DFT results

otherwise H-terminated Si(110), reaction F* + H* → HF(g) (recombinative desorption) at two bonded surface atoms (Si-F and Si-H), 1.25 nm² supercell / RPBE//r²SCAN+rVV10 (remark: r2SCAN+rVV10 missed its lab check on barriers) / activation barrier 2.90 eV / reverse reaction barrier relative to the adsorbed product state 0.18 eV / overall energy barrier including desorption (largest rise from any state to a later one) 2.90 eV
amorphous Si3N4 with 4.3 NH2 and 4.3 NH per nm², reaction [C2H3O2]* + Hf(NMe2)4 → NMe2* + [C2H3O2]Hf(NMe2)3 (Hf(NMe2)4 = tetrakis(dimethylamido)hafnium) at a full inhibitor layer of acetic acid (bound by AcOH + NH2* → C2H3O2* + NH3; 4.3 per nm²), 1.16 nm² cell, gas at 10 Pa / transition-state theory on ωB97M-V//r²SCAN+rVV10 (remark: not checked against measurements; an unconfirmed saddle; its edge-sharing tetrahedra may be unusually reactive; one patch of a glass that a learned potential made; the slab has a lower form; with estimated vibrations) / base-10 logarithm of the unimolecular rate constant from the adsorbed state in s⁻¹ at 250 °C -6.9
Pt(111) without adsorbates, one impact of a neutral 14.3 eV Xe atom, projectile launched 45° from the normal, aimed to miss one top-layer platinum atom by 1.09 Å and another by 1.00 Å, 0 K substrate, depths taken from the highest host atom, negative above it / r²SCAN molecular dynamics (remark: one trajectory, not a mean) / depth of the projectile at t = 1.3 fs -4.33 Å / depth of the projectile at t = 16.5 fs -3.84 Å / depth of the projectile at t = 30.6 fs -3.37 Å / depth of the projectile at t = 44.8 fs -2.91 Å / depth of the projectile at t = 59 fs -2.46 Å / depth of the projectile at t = 73.7 fs -2.02 Å
amorphous InGaZnO4, Ga atom (neighbours O at 1.91, 1.93, 1.96 and 2.17 Å; H at 1.67 Å; nearest metal Ga at 3.10 Å; 1.67 Å from the defect) at an O vacancy holding one H (charge +1; as H on metal; the missing O was bonded to 1 In, 1 Ga and 1 Zn; nearest metals Ga at 2.0 Å, In at 2.3 Å, Zn at 2.5 Å, Ga at 2.8 Å and Ga at 3.2 Å) / LAK ΔSCF on r²SCAN geometries (remark: not checked against measurements; a learned potential made the glass; without the cell's charged background, about 0.2 eV higher per unit of positive charge) / E_B(Ga 2p) − ⟨E_B(Ga 2p, defect-free film)⟩ 0.56 eV
transition state in the aqueous oxidation of the Si-Si bond of Si(OH)3-SiH3 (a cluster model of silicon) by HOCl, 3 further explicit waters, etchant at 1 mol/L, one-step oxidation; at this point: 2 Si-O bonds form, Si-Si breaks, O-Cl breaks and 3 H transfers / ωB97M-V/SMD//B3LYP-D4 / Si-Si WBO (bond to leaving group) 0.85 / charge of the central Si in Knizia's intrinsic atomic orbital scheme 1.53 e / q_IAO(leaving Si) 0.28 e / Wiberg bond index of the forming Si–O bond 0.32
amorphous In-Ga-Zn oxide (In:Ga:Zn = 2:1:2), O atom (bonded to 2 In, 1 Ga and 1 Zn at 1.90 to 2.26 Å), defect-free, quenched sample 4 / r²SCAN with semicore states (remark: such values missed their lab check; a learned potential made the glass) / C_Q(¹⁷O) 0.90 MHz
the gas-phase dissociative electron attachment e⁻ + GaCl(NMe2)2 → Ga(NMe2)2 + Cl⁻ / ωB97M-V//ωB97X-D3(BJ) (remark: not checked against measurements) / 0 K thermochemical limit for the reaction 0.99 eV
loss of F⁻ from gaseous WF4⁻ to give WF3 / ωB97M-V//ωB97X-D3(BJ) (remark: not checked against measurements; a ground state's spin is unsure) / dissociation energy at 0 K 4.21 eV